Calculated properties

formula; symmetry; theory; result
LiInSiO4; Pnma; the Bethe-Salpeter equation (on r2SCAN's bands); "total oscillator strength f_tot of the first bright exciton 0.59 per nm³; exciton singlet–triplet splitting 85.9 meV; oscillator strength f of the lowest-energy bright exciton, maximized over light polarization 1.8 per nm³; Bethe-Salpeter binding energy E_b of the first singlet exciton 0.563 eV; energy separation from S_1 to the first bright excitonic state 309 meV; energy difference ΔE between the first non-dark singlet state and the lowest singlet state 309 meV"
Hg3HfSe2F6; P-3m1; the Bethe-Salpeter equation (on r2SCAN's bands); "total oscillator strength f_tot of the first bright exciton 8.22 per nm³; exciton singlet–triplet splitting 400.6 meV; oscillator strength f of the lowest-energy bright exciton, maximized over light polarization 12.3 per nm³; Bethe-Salpeter binding energy E_b of the first singlet exciton 0.510 eV; energy separation from S_1 to the first bright excitonic state 0.000 meV"
PbBrCl; Pnma; the Bethe-Salpeter equation (on r2SCAN's bands); "total oscillator strength f_tot of the first bright exciton 9.77 per nm³; exciton singlet–triplet splitting 199.8 meV; Bethe-Salpeter binding energy E_b of the first singlet exciton 0.317 eV; energy separation from S_1 to the first bright excitonic state 0.000 meV"
GeH2·NH3·H2O; P21/c; the Bethe-Salpeter equation (on r2SCAN's bands); "total oscillator strength f_tot of the first bright exciton 5.62 per nm³; exciton singlet–triplet splitting 182.3 meV; oscillator strength f of the lowest-energy bright exciton, maximized over light polarization 16.9 per nm³; Bethe-Salpeter binding energy E_b of the first singlet exciton 1.092 eV; energy separation from S_1 to the first bright excitonic state 0.000 meV; energy difference ΔE between the first non-dark singlet state and the lowest singlet state 0.000 meV"
MoOCl4; P-1; the Bethe-Salpeter equation (on r2SCAN's bands); "total oscillator strength f_tot of the first bright exciton 0.62 per nm³; exciton singlet–triplet splitting 787.5 meV; Bethe-Salpeter binding energy E_b of the first singlet exciton 1.338 eV; energy separation from S_1 to the first bright excitonic state 309 meV"
Cs2SiOS2; C2/m; the Bethe-Salpeter equation (on r2SCAN's bands); "total oscillator strength f_tot of the first bright exciton 0.39 per nm³; exciton singlet–triplet splitting 151.0 meV; oscillator strength f of the lowest-energy bright exciton, maximized over light polarization 1.2 per nm³; Bethe-Salpeter binding energy E_b of the first singlet exciton 1.113 eV; energy separation from S_1 to the first bright excitonic state 251 meV; energy difference ΔE between the first non-dark singlet state and the lowest singlet state 251 meV"
antifluorite Rb2S; -; the Bethe-Salpeter equation (on r2SCAN's bands); "total oscillator strength f_tot of the first bright exciton 2.70 per nm³; exciton singlet–triplet splitting 131.1 meV; oscillator strength f of the lowest-energy bright exciton, maximized over light polarization 2.7 per nm³; Bethe-Salpeter binding energy E_b of the first singlet exciton 0.646 eV; energy separation from S_1 to the first bright excitonic state 0.000 meV"
PbCl2-type SnCl2; -; the Bethe-Salpeter equation (on r2SCAN's bands); "total oscillator strength f_tot of the first bright exciton 1.24 per nm³; exciton singlet–triplet splitting 395.5 meV; Bethe-Salpeter binding energy E_b of the first singlet exciton 0.519 eV; energy separation from S_1 to the first bright excitonic state 106 meV"
Li6Mg5In4Cl20; I4/mmm; the Bethe-Salpeter equation (on r2SCAN's bands); "total oscillator strength f_tot of the first bright exciton 2.32 per nm³; exciton singlet–triplet splitting 728.9 meV; oscillator strength f of the lowest-energy bright exciton, maximized over light polarization 3.5 per nm³; Bethe-Salpeter binding energy E_b of the first singlet exciton 0.464 eV; energy separation from S_1 to the first bright excitonic state 0.000 meV; energy difference ΔE between the first non-dark singlet state and the lowest singlet state 0.000 meV"
BaTi2O5; Pnma; the Bethe-Salpeter equation (on r2SCAN's bands); "total oscillator strength f_tot of the first bright exciton 0.10 per nm³; exciton singlet–triplet splitting 38.5 meV; oscillator strength f of the lowest-energy bright exciton, maximized over light polarization 0.3 per nm³; Bethe-Salpeter binding energy E_b of the first singlet exciton 0.870 eV; energy separation from S_1 to the first bright excitonic state 6 meV; energy difference ΔE between the first non-dark singlet state and the lowest singlet state 6 meV"
1:2 ordered perovskite Ba3MgTa2O9; -; the Bethe-Salpeter equation (on r2SCAN's bands); "total oscillator strength f_tot of the first bright exciton 1.41 per nm³; exciton singlet–triplet splitting 220.6 meV; oscillator strength f of the lowest-energy bright exciton, maximized over light polarization 2.1 per nm³; Bethe-Salpeter binding energy E_b of the first singlet exciton 0.786 eV; energy separation from S_1 to the first bright excitonic state 283 meV; energy difference ΔE between the first non-dark singlet state and the lowest singlet state 118 meV"
GeF2; Pnma; the Bethe-Salpeter equation (on r2SCAN's bands); "total oscillator strength f_tot of the first bright exciton 8.50 per nm³; exciton singlet–triplet splitting 1247.7 meV; Bethe-Salpeter binding energy E_b of the first singlet exciton 1.236 eV; energy separation from S_1 to the first bright excitonic state 35 meV"